Task: estimate the r²SCAN molecular dynamics result for the recoil ejection of HfCl from the surface of hydroxylated monoclinic HfO2(001), with 7.6 bridging OH per nm², then modified (OH replaced by Cl: 1.9 per nm²) (20.37 eV center-of-mass recoil of HfCl along the outward normal, with its Hf atom 2.25 Å below the highest atom and 5 Hf-O bonds to the substrate, cell area 1.06 nm², T = 0 K, one trajectory) (remark: may be off, as the trajectory didn't conserve energy well).
Answer: potential energy gain after 13.3 fs 2.01 eV, potential energy gain after 25.3 fs 4.14 eV, potential energy gain after 40.3 fs 6.46 eV, potential energy gain after 56.8 fs 8.29 eV, potential energy gain after 74.8 fs 9.49 eV and potential energy gain after 95.8 fs 10.35 eV

Task: estimate the r²SCAN molecular dynamics result for one impact of a neutral 25 eV Ne atom on Si(100)-(2×1) surface with all dimers doubly occupied by Br (one per dimer atom) (normal incidence, aimed 0.1 Å from the highest Si atom, on a line passing 0.77 Å from an Br 2.1 Å above the top and 0.10 Å from an Si at the top, slab at 0 K, depths below the host's highest atom, negative above it) (remark: one trajectory, not a mean).
Answer: potential energy gain after 27.1 fs 2.45 eV, potential energy gain after 33.1 fs 7.98 eV, potential energy gain after 42.5 fs 4.00 eV, potential energy gain after 49.8 fs 1.40 eV, potential energy gain after 63.7 fs 2.61 eV and potential energy gain after 70.6 fs 3.35 eV

Q: What does r²SCAN molecular dynamics give for the recoil ejection of O from the surface of rearranged form of fluorinated wurtzite ZnO(10-10), with F (T = 0 K, cell area A = 1.34 nm², E_recoil = 7.284 eV, outward and ⊥ surface, O bound to 3 substrate Zn atoms, height −1.73 Å relative to the topmost atom, single trajectory)?
A: The potential energy gain after 5.88 fs is 1.06 eV, the potential energy gain after 12.64 fs is 3.33 eV, the potential energy gain after 20.09 fs is 5.12 eV, the potential energy gain after 32.65 fs is 5.94 eV, the potential energy gain after 49 fs is 6.31 eV and the potential energy gain after 70 fs is 6.49 eV.

Q: What does r²SCAN molecular dynamics give for the recoil ejection of AlCl from the surface of initially bare Al(110), then modified (added Cl: 13.3 per nm²) (kick along the outward normal to the group fragment of 1 Al and 1 Cl as a whole with ligands that it shared with its neighbours, which has 6 Al-Al and 1 Cl-Al bonds to the surface and whose Al lies 5.69 Å below the highest atom, 0.90 nm² cell at 0 K, one trajectory after a recoil of 6.039 eV) (remark: may be off, as the trajectory didn't conserve energy well)?
A: The potential energy gain after 13.57 fs is 0.77 eV, the potential energy gain after 27.28 fs is 2.09 eV, the potential energy gain after 44.15 fs is 3.12 eV, the potential energy gain after 63.77 fs is 3.34 eV, the potential energy gain after 97.7 fs is 3.77 eV and the potential energy gain after 140.55 fs is 3.91 eV.

Q: What does r²SCAN molecular dynamics give for the recoil ejection of Mo from the surface of clean Mo(110) surface after addition of 1.2 S/nm² (0 K, 0.84 nm² cell, one trajectory: Mo kicked outward along the normal with 7.748 eV, 10 Mo-Mo and 1 Mo-S bonds to the surface, 1.66 Å below the topmost atom)?
A: The potential energy gain after 14.56 fs is 0.92 eV, the potential energy gain after 27.2 fs is 2.09 eV, the potential energy gain after 44.22 fs is 3.17 eV, the potential energy gain after 63.65 fs is 4.17 eV, the potential energy gain after 82.48 fs is 5.10 eV and the potential energy gain after 112.13 fs is 6.22 eV.

Task: estimate the r²SCAN molecular dynamics result for the recoil ejection of GeF from the surface of initially bare Ge(100), with buckled dimers (p(2×2)), then modified (added F: 1.6 per nm²) (kick along the outward normal to the group GeF as a whole, which has 3 Ge-Ge bonds to the surface and whose Ge lies 1.68 Å below the highest atom, 1.28 nm² cell at 0 K, one trajectory after a recoil of 5.713 eV).
Answer: potential energy gain after 176.94 fs 4.55 eV and potential energy gain after 225.97 fs 4.84 eV

Q: What does r²SCAN molecular dynamics give for the recoil ejection of MoCl from the surface of one-layer MoS2 with 1.4 S atoms per nm² replaced by Cl (E_kick = 15.32 eV away from the surface along its normal, on MoCl as a whole incl. bridging ligands, single run, 5 Mo-S and 2 Cl-Mo anchoring bonds, Mo 1.77 Å below the topmost atom, 1.40 nm² cell, 0 K)?
A: The potential energy gain after 119.5 fs is 9.75 eV, the potential energy gain after 145.48 fs is 11.04 eV, the potential energy gain after 170.59 fs is 10.71 eV, the potential energy gain after 203.83 fs is 10.72 eV, the potential energy gain after 242.3 fs is 11.63 eV and the potential energy gain after 289.01 fs is 11.45 eV.

Task: estimate the r²SCAN molecular dynamics result for the recoil ejection of P from the surface of bare InP(110) (kick 25° from the outward normal at a random open azimuth to the P atom, which has 3 P-In bonds to the surface and lies 0.01 Å below the highest atom, 1.47 nm² cell at 0 K, one trajectory after a recoil of 7.278 eV).
Answer: potential energy gain after 109.46 fs 5.05 eV

Q: What does r²SCAN molecular dynamics give for the recoil ejection of GaH from the surface of GaN(0001), with H on three in four of the top Ga atoms (kick along the outward normal to the group GaH as a whole, which has 3 Ga-N bonds to the surface and whose Ga lies 1.55 Å below the highest atom, 1.05 nm² cell at 0 K, one trajectory after a recoil of 9.915 eV)?
A: The potential energy gain after 10.3 fs is 1.28 eV, the potential energy gain after 22.3 fs is 3.78 eV, the potential energy gain after 35.8 fs is 6.38 eV, the potential energy gain after 58.3 fs is 8.22 eV and the potential energy gain after 97.3 fs is 8.34 eV.

Q: What does r²SCAN molecular dynamics give for one impact of a neutral 5 eV Cl atom on bare (111) face of Cu (incidence along the surface normal, impact parameters of 0.71 Å and 1.90 Å with respect to two first-layer Cu atoms, surface temperature 0 K, depth counted downward from the top host atom) (remark: the total energy wasn't well conserved; one trajectory, not a mean)?
A: The potential energy gain after 1.3 fs is -1.74 eV, the potential energy gain after 11.4 fs is -2.71 eV, the potential energy gain after 21 fs is -3.16 eV, the potential energy gain after 31.9 fs is 1.47 eV, the potential energy gain after 34.1 fs is 1.04 eV and the potential energy gain after 53.8 fs is -0.73 eV.

Task: estimate the r²SCAN molecular dynamics result for the recoil ejection of Ni from the surface of bare (111) face of Ni (outermost Ni atom (9 Ni–Ni bonds to the surface) given a recoil energy of 6.479 eV along the outward normal, 0.62 nm² cell, 0 K, single trajectory).
Answer: potential energy gain after 12.95 fs 0.67 eV, potential energy gain after 23.6 fs 1.40 eV, potential energy gain after 37.53 fs 2.41 eV, potential energy gain after 50.78 fs 3.37 eV, potential energy gain after 69.83 fs 4.41 eV and potential energy gain after 93.97 fs 5.20 eV

Task: estimate the r²SCAN molecular dynamics result for the recoil ejection of Cl from the surface of Si0.5Ge0.5(100)-(2×1), with one H on each dimer atom, then modified (added HCl: 3.3 per nm²) (kick along the outward normal to the Cl atom, which has 1 Cl-Si bond to the surface and is outermost, 1.22 nm² cell at 0 K, one trajectory after a recoil of 4.246 eV).
Answer: potential energy gain after 10.69 fs 0.54 eV, potential energy gain after 23.46 fs 1.35 eV, potential energy gain after 38.86 fs 1.98 eV, potential energy gain after 78.46 fs 2.59 eV and potential energy gain after 135.66 fs 3.14 eV

Task: estimate the r²SCAN molecular dynamics result for one impact of a neutral 25 eV Ne atom on bare α-quartz SiO2(0001), closed by siloxane bridges (incident along the normal, aimed at a point 0.1 Å from the highest Si atom, on a line that passes 1.57 Å from O at the top and 1.51 Å from O 0.1 Å below the top, slab at 0 K, depths below the host's highest atom, negative above it) (remark: one trajectory, not a mean).
Answer: potential energy gain after 36.2 fs 9.10 eV, potential energy gain after 44.9 fs 11.10 eV, potential energy gain after 85.2 fs 9.90 eV and potential energy gain after 253.5 fs 5.85 eV

Task: estimate the r²SCAN molecular dynamics result for one impact of a neutral 25 eV F atom on TiN(100) surface without adsorbates (at normal incidence, trajectory 1.08 Å from the outermost N and 1.12 Å from Ti lying 0.2 Å below the top, 0 K substrate, depths referenced to the uppermost host atom, positive downward, negative above it) (remark: one trajectory, not a mean).
Answer: potential energy gain after 0.5 fs -2.98 eV, potential energy gain after 4.3 fs -3.58 eV, potential energy gain after 8 fs -2.93 eV, potential energy gain after 11.9 fs 4.23 eV, potential energy gain after 14.8 fs 11.07 eV and potential energy gain after 18.8 fs 4.95 eV

Q: What does r²SCAN molecular dynamics give for one impact of a neutral 35 eV Ar atom on reconstructed F-terminated a-Al2O3 surface (normal incidence, aimed 0.1 Å from the highest atom (F), path passing 0.07 Å from F 1.3 Å above the top and 0.98 Å from Al at the top, slab at 0 K, depth below the host's highest atom (negative above)) (remark: one trajectory, not a mean; a learned potential made the glass)?
A: The potential energy gain after 291.7 fs is 13.85 eV and the potential energy gain after 333.7 fs is 11.74 eV.

Q: What does r²SCAN molecular dynamics give for the recoil ejection of SiO from the surface of oxygen-modified β-Si3N4(10-10) (formerly bare, 2 N substituted by 3 O, 3.0 per nm²) (single trajectory, E_recoil = 13.9 eV, SiO with its bridging ligands kicked collectively along the outward normal, 2 Si–N + 1 Si–O + 1 O–Si bonds to the surface, Si depth 0.88 Å below the top atom, cell area 1.32 nm², 0 K)?
A: The potential energy gain after 7.15 fs is 2.90 eV, the potential energy gain after 15.75 fs is 6.37 eV, the potential energy gain after 27.02 fs is 8.95 eV, the potential energy gain after 43.82 fs is 9.62 eV, the potential energy gain after 63.62 fs is 10.41 eV and the potential energy gain after 86.82 fs is 9.82 eV.

Task: estimate the r²SCAN molecular dynamics result for the recoil ejection of Cl from the surface of initially bare amorphous InGaZnO4, then with 6.0 HCl per nm² added (5.093 eV Cl recoil perpendicular to and away from the surface, site 0.59 Å below the outermost atom, 1 Cl–Zn surface bond, cell area 1.16 nm², 0 K, one run) (remark: a learned potential made the glass).
Answer: potential energy gain after 101.8 fs 3.65 eV

Task: estimate the r²SCAN molecular dynamics result for one impact of a neutral 25 eV Ar atom on MgO(100) surface without adsorbates (incident along the normal, aimed at a point 0.1 Å from the highest Mg atom, on a line that passes 0.10 Å from Mg at the top and 0.09 Å from O 2.1 Å below the top, slab at 0 K, depths below the host's highest atom, negative above it) (remark: the total energy wasn't well conserved; one trajectory, not a mean).
Answer: potential energy gain after 187.1 fs 7.86 eV

Q: What does r²SCAN molecular dynamics give for one impact of a neutral 25 eV Xe atom on single layer of WSe2 (at normal incidence, trajectory 0.51 Å from the outermost Se and 1.48 Å from W lying 1.7 Å below the top, 0 K substrate, depths referenced to the uppermost host atom, positive downward, negative above it) (remark: one trajectory, not a mean)?
A: The potential energy gain after 1.3 fs is -0.02 eV, the potential energy gain after 11.6 fs is 0.03 eV, the potential energy gain after 22.3 fs is 0.56 eV, the potential energy gain after 33.4 fs is 3.37 eV, the potential energy gain after 46.1 fs is 10.31 eV and the potential energy gain after 49.3 fs is 11.11 eV.

Task: estimate the r²SCAN molecular dynamics result for the recoil ejection of Ga from the surface of GaAs(100)-(2×2), ending in As-S pairs (surface-normal outward recoil, Er = 9.38 eV, Ga with 3 Ga-As / 1 Ga-S bonds to the surface, 1.50 Å below the topmost atom, lateral cell 1.28 nm², 0 K, one trajectory).
Answer: potential energy gain after 10.19 fs 0.93 eV, potential energy gain after 21.97 fs 2.59 eV, potential energy gain after 35.38 fs 3.28 eV, potential energy gain after 47.48 fs 3.44 eV, potential energy gain after 62.59 fs 3.59 eV and potential energy gain after 78.1 fs 3.90 eV

Task: estimate the r²SCAN molecular dynamics result for the recoil ejection of O from the surface of fluorinated rutile SnO2(110), with 4.7 terminal F and 4.7 bridging F per nm² (kick along the outward normal to the O atom, which has 3 O-Sn bonds to the surface and lies 2.02 Å below the highest atom, 1.29 nm² cell at 0 K, one trajectory after a recoil of 9.171 eV).
Answer: potential energy gain after 5.19 fs 0.74 eV, potential energy gain after 10.84 fs 3.08 eV, potential energy gain after 16.76 fs 5.76 eV, potential energy gain after 27.05 fs 6.89 eV, potential energy gain after 40.04 fs 7.35 eV and potential energy gain after 54.34 fs 7.53 eV